Simulation summary

Compound, Symmetry, Case, Method, Remark, Result
Nb5Ni4P4, I4/m, relaxed using the r2SCAN functional, DFT (PBEsol), -, mean Fermi velocity 2.65 ×10⁵ m/s
monoclinic (P21/c) HfO2 with Mg on 3.12% of the cation sites and compensating vacancies on 1.56% of the O sites, -, "clamped to the polar phase's (111) plane at -3% biaxial strain, in its own lowest orientation, one quasi-random Hf31MgO63 cell", r²SCAN+rVV10, the monoclinic phase is strongly distorted, mean Bader charge of Mg 1.76 e; mean Bader charge of Hf 2.72 e; mean Bader charge of O -1.37 e
adsorbed CH2NCH2 on Cu(111), -, -, optB88-vdW//rev-vdW-DF2, the same calculation in rev-vdW-DF2 missed its lab check, "formation energy (against CH4(g), NH3(g) and H2(g)) 3.05 eV"
gas-phase ion-pair formation e⁻ + BMe(OH)2 → BMe(OH)⁺ + OH⁻ + e⁻, -, -, ωB97M-V//ωB97X-D3(BJ), not checked against measurements, thermochemical threshold energy at 0 K 10.67 eV
reaction Ni(iPr-amd)2* → Ni(CH3CH(CH3)NC(CH2)NCH(CH3)CH3)(iPr-amd)* + H* on Ni/Si-terminated NiSi(111) precovered with 2.6 H per nm², -, "1.54 nm² cell, iPr-amd: N,N'-diisopropylacetamidinate", harmonic transition-state theory on rev-vdW-DF2, "this method missed its lab check on clean surfaces' barriers; the layer rearranges into a higher form than its reference, and a lower one may exist; may be too fast, as any rise to the separated fragments isn't counted", "log10 of the reaction probability per collision from the gas (300 °C, if the layer doesn't block it) 0.0"
isolated neutral C–Cl atom pair, -, "lowest state identified, spin-unrestricted SCF", scalar-relativistic r²SCAN, -, expectation value of S² (0.8 Å apart) 0.75; expectation value of S² (0.9 Å apart) 0.75; expectation value of S² (1 Å apart) 0.75; expectation value of S² (1.1 Å apart) 0.76; expectation value of S² (1.2 Å apart) 0.76; expectation value of S² (1.3 Å apart) 0.76
bromine atom replacing sulfur in a free-standing 2H-MoS2 monolayer, -, -, r²SCAN+rVV10, not checked against measurements, formation energy when neutral (from solid Br and α-S) 1.72 eV
amorphous In-Ga-Zn-O (In:Ga:Zn = 1:3:2), -, "O atom (bonded to 1 In and 3 Zn; 3.31 Å from the defect) at an O vacancy (charge 0; the missing O was bonded to 2 In, 1 Ga and 1 Zn; nearest metals In at 1.4 Å, Ga at 1.6 Å, In at 2.5 Å, Zn at 2.6 Å and Ga at 3.7 Å)", DFT (r2SCAN), not checked against measurements; a learned potential made the glass; with the core hole its sign may differ, initial-state O 1s binding-energy shift (relative to its element's mean in the defect-free film) -0.41 eV; initial-state O 1s binding-energy shift (relative to the same atom without the defect) 0.09 eV
"aqueous SiF3-OSiH3 + HF2⁻ reaction (Si–O cleavage, SiO2 cluster model)", -, "microsolvated by 3 extra waters, 1 mol/L etchant, associative route", ωB97M-V/SMD//B3LYP-D4, "this method missed its lab check; rough, as its top isn't a saddle", "Gibbs energy barrier at 25 °C (largest rise from the reactants or any minimum reached first) 25.9 kJ/mol; log10 of the Eyring rate per bond in s⁻¹ (25 °C, 1 mol/L of etchant) 8.2"
pristine ruthenium (0001) substrate, -, "surface Ru atom (bonded to H and 9 Ru; level with the adsorbate-free surface's top heavy atom) beside reacted GaEt3 (split into C2H5Ga (on Ru) and 2 × C2H5 (on Ru)), adsorbate coverage of 0.99 per nm²", r²SCAN ΔSCF on r²SCAN+rVV10 geometries, "its lab check passed, but had no case like this; other products may be lower", "core-level Ru 3d5/2 binding energy (from the Fermi level, calibrated to one measured line) 279.74 eV; core-level Ru 3d5/2 binding-energy shift (relative to the substrate's own line) -0.26 eV; initial-state part of the Ru 3d5/2 shift (relative to the substrate's own line) -0.22 eV; final-state (screening) part of the Ru 3d5/2 shift (relative to the substrate's own line) -0.04 eV"
one N atom replacing one O atom in a-InGaZnO4 at a reduced density of 5.24 g/cm³, -, "on a threefold-coordinated O site with Zn (1.86, 1.89 Å) and In (2.05 Å) neighbors in the pristine host", HISS, "a learned potential made the glass; not checked against measurements, and a related check on crystals missed; a single hole may be bound too weakly; one site in one model", transition level below conduction band (+1/0) 1.93 eV; transition level below conduction band (0/-1) 0.67 eV; transition level above valence band (+1/0) 1.54 eV; transition level above valence band (0/-1) 2.80 eV
gaseous CMe⁻, -, "triplet, anion of: methylcarbon", PBE0-D3(BJ)//ωB97X-D3(BJ), "the singlet is spin-contaminated, so the true gap is probably about twice this", electronic energy of the singlet relative to the triplet 0.35 eV
TiN(001)/a-HfO2/TiN(001) MIM structure with 5.2 added oxygen atoms per nm², -, Ti atom (bonded to 1 O at 2.00 Å and 5 N at 2.07 to 2.21 Å; 2.5 Å from the defect's centre; in the electrode's outer plane) at interstitial H (2.4 Å into the amorphous HfO2 from the electrode's outer plane) in a stack, LAK ΔSCF on r²SCAN geometries, "atoms' shifts narrowly missed their lab check; one small model of the interface; the stack has a lower, rebuilt form", "core-level Ti 2p3/2 binding energy (from the Fermi level, calibrated to one measured line) 455.85 eV; core-level Ti 2p binding-energy shift (relative to the mean line inside the electrode without the defect) 0.92 eV"
T-phase (P4mm) PbTiO3 (001) layer between two grounded Pt (001) contacts, -, "17 cation planes thick, ending in PbO, fcc Pt strained to fit the film, abrupt single-domain model, with La in place of all the outermost cations at its top interface, polarized away from the top interface", r²SCAN+rVV10, not checked against measurements, out-of-plane strain in the film's middle (relative to the bulk at the same in-plane lattice) -0.9 %; mean out-of-plane polar cation-anion offset in the bulk 0.41 Å
isolated neutral Nb–Os atom pair, -, lowest-energy electronic state found, scalar-relativistic r²SCAN, -, highest occupied orbital energy (0.8 Å apart) -3.34 eV; highest occupied orbital energy (0.9 Å apart) -3.36 eV; highest occupied orbital energy (1 Å apart) -3.26 eV; highest occupied orbital energy (1.1 Å apart) -3.21 eV; highest occupied orbital energy (1.2 Å apart) -3.33 eV; highest occupied orbital energy (1.3 Å apart) -3.39 eV
a stack of amorphous Al2O3 between Ru(0001) electrodes, -, interface 2, DFT (r2SCAN), one small model of the interface; the same calculation in HSE06 failed its lab check on electron barriers, hole barrier from the Fermi level to the oxide's VBM 2.75 eV
ullmannite-type PdSbS, -, relaxed using the r2SCAN functional, r²SCAN + Boltzmann transport with a constant mean free path, not checked against measurements, "transverse orbital magnetoresistance Δρ/ρ (averaged over three axes, with field times mean free path at 100 T nm) 1.7 %; transverse orbital magnetoresistance Δρ/ρ (averaged over three axes, with field times mean free path at 1000 T nm) 73 %; longitudinal orbital magnetoresistance Δρ/ρ (averaged over three axes, with field times mean free path at 100 T nm) 0.57 %; longitudinal orbital magnetoresistance Δρ/ρ (averaged over three axes, with field times mean free path at 1000 T nm) 16 %"
reaction Ti(CH3NCH2)(N(CH3)2)2(Cp)* → Ti(N(CH3)2)2(Cp)* + CH3NCH2* on N/Ti-terminated TiN(100), -, -, rev-vdW-DF2, this method missed its lab check, activation barrier from the adsorbed reactant 1.55 eV
anatase TiO2 with 1 In for Ti and 1 V for Ti in 8 formula units, -, "lowest arrangement found, stress-free, space group Cmm2, the ideal anatase cell's axes a ≤ b", DFT-LDA, the same calculation in PBEsol on the r2SCAN+rVV10 structure missed its lab check, optical permittivity along a 6.79; optical permittivity along b 6.43; optical permittivity along c 5.84
α-cristobalite SiO2(101) with 4.9 single silanols per nm², -, "reaction O-H* + Zr(NEtMe)4 → O-Zr(NEtMe)3* + HNEtMe (first ligand exchange), 1.63 nm² cell", rev-vdW-DF2//r²SCAN+rVV10, not checked against measurements; other bonds change too, "reaction energy (from the separated reactants to the separated products) -2.64 eV; reaction energy (from the separated reactants to the adsorbed products, before desorption) -2.94 eV; desorption energy of the gaseous product 0.31 eV"
"Si(110), with one H on each top Si atom", -, "etch step (*Si)(*SiH)2SiH + H2O(g) → (*Si)(*SiH)2Si(OH) + H2(g) (H2O replacing H), 1.25 nm² cell", HSE06-D3(BJ)//r²SCAN+rVV10, "its k-points omit Γ, so the gap may be too wide", "lowest unoccupied level of the slab (after the step, with any gaseous product gone, relative to vacuum) -3.12 eV"
"Ir(111), with a quarter layer of O in fcc hollows (2×2)", -, "Br atom (bonded to Ir of the surface; one of 2 alike) of reacted Br2 (split into 2 × Br (on Ir)), coverage 0.98 per nm²", r²SCAN+rVV10, other products may be lower, bond length Br-Ir (to the surface) 2.43 Å; height above the adsorbate-free surface's top heavy atom 1.2 Å
a free-standing (010) film of 6 cation layers cut from antipolar orthorhombic (Pbca) Hf0.5Zr0.5O2, -, "indexed on a 10.0 × 5.2 × 5.1 Å cell, Hf and Zr in alternate planes, with 5 H2O taken up on each face per 51 Å² cell", r²SCAN+rVV10, this method missed its lab check, "surface energy (mean of both faces, relative to the crystal and free H2O at 0 K) -0.28 J/m²; energy change from the bare film (per H2O taken up, negative if favorable) -1.499 eV"
an isolated pair of neutral Mg and Rb atoms, -, "lowest electronic state found, head-on collision, by centre-of-mass energy", scalar-relativistic PBE0, not checked against measurements, distance of closest approach (at 1000 eV) 0.4879 Å; distance of closest approach (at 3000 eV) 0.318 Å
amorphous HfO2 with 6.7 OH/nm², -, "reaction C3H7Cl2Si* + H2O → C3H8Cl2OSi + H* at a full inhibitor layer of trichloro(propyl)silane (bound by Si(nPr)Cl3 + H* → SiC3H7Cl2* + HCl; 2.5 per nm²), 1.19 nm² periodic slab, gas held at 10 Pa", transition-state theory on optB88-vdW//r²SCAN+rVV10, r2SCAN+rVV10 missed its lab check on layers' densities and losses; a higher saddle may lie on the way; a lower path may exist; one patch of a glass that a learned potential made; other bonds change too; the loss may only thin the layer; with estimated vibrations, "log10 of the net rate per site in s⁻¹, ignoring competing reactions (150 °C) -10.4; log10 of the net rate per site in s⁻¹, ignoring competing reactions (250 °C) -8.4; log10 of the net rate per site in s⁻¹, ignoring competing reactions (350 °C) -7.0; log10 of the net rate per site in s⁻¹, ignoring competing reactions (450 °C) -6.0"
4H-SiC, P63mc, "substitutional cadmium on the silicon site (Cd_Si), hexagonal Si site, spin moment 2 μB in charge state 0 and 1 μB in charge state -1", hybrid DFT (HSE06), "the carrier changes its orbital on the way; such barriers missed their lab check, and real ones can be far lower", Marcus capture barrier (hole capture at charge -1) 0.33 eV
Si in place of one Ti atom 4.2 Å below the Al-terminated γ-TiAl(110) surface, -, indices of the four-atom cell, BEEF-vdW on rescaled rev-vdW-DF2 geometries, the same calculation in rev-vdW-DF2 missed its lab check on pure metals, "substitution energy (Si taken from solid Si, Ti returned to solid Ti) 0.07 eV"
"Ca-doped, O-deficient Pca2_1 HfO2 with Ca on 3.12% of cation sites and O vacancies on 1.56% (charge-compensating) plus 1.56% (uncompensated) of the O sites", -, "zero stress, single Hf31CaO62 SQS, homogeneous polarization switching via the tetragonal phase", r²SCAN+rVV10, -, volume per cation site (at the transition state) 33.20 Å³; computed band gap (at the transition state) 1.89 eV
gaseous ScBr2(NH2)⁻, -, "doublet, anion of: amidodibromoscandium", ωB97X-D3(BJ), -, Sc-Br distance (center to ligand) 2.571 Å; Sc-N distance 2.044 Å; Br-Sc-Br angle 127 degrees; Br-Sc-N angle 116 degrees
Cu at the Σ3 (110) twist grain boundary in bcc Mo, -, "most stable site, one solute atom per 0.84 nm²", DFT (r2SCAN), -, shortest Cu-Mo distance from the solute 2.67 Å; Bader charge of the Cu solute -0.41 e; Voronoi volume of the Cu solute 15.6 Å³
C vacancy near the SiO2/4H-SiC(0001) and (000-1) interfaces, -, "1.3 Å beneath the SiO2-covered (0001) Si face of 4H-SiC, interface 1, site coordinated to 4 Si", hybrid DFT (HSE06), one site in one model; a metastable level; includes a wider rearrangement of the stack; this method missed its lab check; includes rebonding, vertical level above valence band of 4H-SiC (charge -1 to 0) 1.67 eV; relaxation energy after the vertical transition (charge -1 to 0) 1.21 eV; mass-weighted displacement ΔQ between the charge states (0/-1) 9.7 amu^½ Å
SiI3CH3/TaSi2(10-12) (Si-terminated), -, -, r²SCAN+rVV10//rev-vdW-DF2, the same calculation in rev-vdW-DF2 missed its lab check on binding energies, harmonic free energy of adsorption at 10 Pa (200 °C) 0.68 eV; harmonic free energy of adsorption at 10 Pa (300 °C) 0.95 eV; harmonic free energy of adsorption at 10 Pa (400 °C) 1.21 eV